Computed values

crystal, case, method, remark, quadrupole coupling C_Q of ¹⁷O [MHz]
InGaZnO4 with an amorphous structure, "O atom (bonded to 1 In and 2 Ga; 2.62 Å from the defect) at interstitial H (charge -1; as H on metal; nearest metals Zn at 1.6 Å, In at 2.1 Å, Zn at 2.8 Å, In at 3.0 Å and Ga at 3.3 Å)", LAK on r²SCAN geometries, such values missed their lab check; a learned potential made the glass; usually not the lowest form at this charge, 6.35